Computed values

| Crystal | Symmetry | Case | Method | Result |
|---|---|---|---|---|
| GaInAs₂ | P3m1 | - | PBE | lowest Γ-point phonon frequency excluding acoustic modes (imaginary reported as negative) 46.38 1/cm |
| CdHgSe2 | P3m1 | +1.5% uniaxial strain along [1-100], other dimensions held | PBE | lowest Γ-point phonon frequency excluding acoustic modes (imaginary reported as negative) 28.92 1/cm |
| Nb₂MoHfN₄ | Pmm2 | - | PET-MAD-S 1.6 (machine-learned potential) | lowest Γ-point phonon frequency excluding acoustic modes (imaginary reported as negative) 147.1 1/cm |
| NaCsSe | P4/nmm | - | PBEsol | lowest Γ-point phonon frequency excluding acoustic modes (imaginary reported as negative) 48.69 1/cm; ⟨ε∞⟩ 4.250; static refractive index n(0) averaged over directions 2.062; birefringence Δn (ne − no) -0.008 |
| Ti2MnSn | Fm-3m | - | PET-OMat-S (machine-learned potential) | lowest Γ-point phonon frequency excluding acoustic modes (imaginary reported as negative) 46.84 1/cm |
| ZnZrH6 | R-3m | - | PET-OMAD-S (machine-learned potential) | lowest Γ-point phonon frequency excluding acoustic modes (imaginary reported as negative) -107.0 1/cm |
| Sn₂InAu | P3̄m1 | - | PBE | lowest Γ-point phonon frequency excluding acoustic modes (imaginary reported as negative) 51.17 1/cm |
| Pb₃La₅ | P6₃/mcm | - | r2SCAN | lowest Γ-point phonon frequency excluding acoustic modes (imaginary reported as negative) 11.79 1/cm |
| Ca2TiSiO6 | P4/mmm | - | PBEsol | lowest Γ-point phonon frequency excluding acoustic modes (imaginary reported as negative) 31.58 1/cm; ⟨ε∞⟩ 5.107; static refractive index n(0) averaged over directions 2.260; birefringence Δn (ne − no) -0.095 |
| trigonal Te | P3121 | +0.5% biaxial strain in the (10-10) plane | PBEsol+D3 | lowest Γ-point phonon frequency excluding acoustic modes (imaginary reported as negative) 69.37 1/cm |
| SnPbRb₂I₆ | P4/mmm | in the Cs₂PbSnI₆ lattice | PET-MAD-S 1.6 (machine-learned potential) | lowest Γ-point phonon frequency excluding acoustic modes (imaginary reported as negative) -30.82 1/cm |
| Sn₇C | P4̄3m | -4.5% (001) biaxial strain | PET-OMat-S (machine-learned potential) | lowest Γ-point phonon frequency excluding acoustic modes (imaginary reported as negative) 22.66 1/cm |